First-principles data

DFT (PBE) gives the (100) surface of MnP-type ZrTe in Pnma (11.1 Å film) a surface energy per unit area of 1.28 J/m2. DFT (PBE) gives O-site F (next to 2 W) in WO3 in Cmcm, No. 63 (F doping level: 4.17%) a lattice constant a of 5.407 Å, a lattice constant b of 5.415 Å, a c of 7.740 Å, a mean distance between the dopant and its 2 nearest neighbours of 2.082 Å and an atomic volume change ΔΩ/Ω0 of -1.489 %. PBEsol+D3 gives an isolated sheet of paraguanajuatite (Bi2Se3) (layer count 1) a valence band maximum below the vacuum level of 5.91 eV. DFT (PBEsol) gives the (100) surface of orthorhombic ZnCl2 (film 12.8 angstroms in thickness) a ⟨dNN⟩ of 2.210 Å, a slab thickness d between the centres of the outermost atoms of 10.92 Å and a shortest interatomic distance of 2.133 Å. DFT (PBEsol) predicts that ordered Sr1.5Ca0.5Pd2In in P1, No. 1 has a theoretical energy band gap of 0.00 eV. DFT (PBEsol) gives ordered PtAl1.5Ga0.5 in Pn-3m, No. 224 a density of 8.757 g/cm^3, a ⟨dNN⟩ of 2.554 Å, a lattice constant a of 5.897 Å, an avg. distance from Ga to its 4 NNs of 2.554 Å and an avg. distance from Al to its 4 NNs of 2.554 Å. DFT-LDA gives a neutral vacant Zn site (site 3 of 3) in 6H-ZnS (calculated in a cell of 36 atoms) a net magnetic moment of the simulation cell (spin only) of 0.001 Bohr magnetons and a maximum local spin moment of 0.000 Bohr magnetons. DFT (PBE) predicts that Zn8La4C4AsP3 in I4mm has an E_form of -0.23 eV atom⁻¹. DFT (PBEsol) predicts that a neutral vacant P site in In3PAs2 in P3m1, No. 156 (calculated in a cell of 24 atoms) (remark: doubtful: the moment doesn't fit the electron count, so bands are partly filled on this k-mesh) has a net magnetic moment of the simulation cell (spin only) of 0.725 Bohr magnetons and a maximum local spin moment of 0.034 Bohr magnetons. DFT (PBE) predicts that a neutral Al-on-As antisite (next to 1 Al and 3 In) in ordered In0.5Al0.5As in Ima2, No. 46 (calculated in a cell of 32 atoms) has a mean outward relaxation of the nearest neighbours around the defect of 0.037 Å and a displacement d_max of the most displaced host atom of 0.190 Å. DFT (PBE) gives a neutral Ga vacancy (site 2 of 2) in InGa2AlSb4 in Pmm2 (under -1.6% of biaxial strain in the (001) plane ({001} on the underlying tetragonal axes), 32-atom cell, from the pure elements) (remark: doubtful: it includes the strain energy of another functional's geometry) a defect formation enthalpy ΔHf of 1.39 eV. RPBE+D3 predicts that the (110) surface of sinoite (Si2N2O) (film 18.8 angstroms in thickness) has a valence band maximum below the vacuum level of 6.60 eV.